Computed values

Within rSCAN, Li2Cu6ZrTiTe8 (#216) is found to have a hole conductivity effective mass (directional harmonic mean) of 0.461 m_e.

Within hybrid DFT (HSE06), ilmenite-type CuVO3 (#148) is found to have a hole conductivity effective mass (directional harmonic mean) of 3.347 m_e.

Within r²SCAN+rVV10, NaLiMnI2Br2 (#5) is found to have a hole conductivity effective mass (directional harmonic mean) of 1.634 m_e and a maximum atom-resolved spin moment of 4.492 μB.

Zr3TiSi4O16 (C2) was studied in DFT (r2SCAN), where its hole conductivity effective mass (directional harmonic mean) equals 1.576 m_e and its formation energy referenced to the I41/a phases of ZrSiO4 and TiSiO4 equals 13.33 meV per atom.

Within r²SCAN+D3(BJ)-ATM, SrAl2Ge2O8 (P-3) (remark: doubtful) is found to have a hole conductivity effective mass (directional harmonic mean) of 5.816 m_e.

Within WC, HfZrSe4 (#7) is found to have a hole conductivity effective mass (directional harmonic mean) of 0.273 m_e and a formation energy referenced to the Pca21 phases of ZrSe2 and HfSe2 of 0.652 meV per atom.

Ag4AlGa3Se8 (#1) was studied in r²SCAN+SOC, where its hole conductivity effective mass (directional harmonic mean) equals 0.305 m_e.

Within rMS-RPBEl, GeBiTe3 (#162) is found to have a hole conductivity effective mass (directional harmonic mean) of 0.362 m_e.

Within mTASK, Cs3Ag2Cl3I2 (I4/mmm) is found to have a hole conductivity effective mass (directional harmonic mean) of 0.644 m_e.

Within AM05, MgHgI2 (#166) is found to have a hole conductivity effective mass (directional harmonic mean) of 1.255 m_e.

Mg2Cd2SeTe3 (#38) was studied in EV93, where its hole conductivity effective mass (directional harmonic mean) equals 0.397 m_e.

Within r²SCAN+rVV10, SnZnSeTe (#186) is found to have a hole conductivity effective mass (directional harmonic mean) of 0.250 m_e.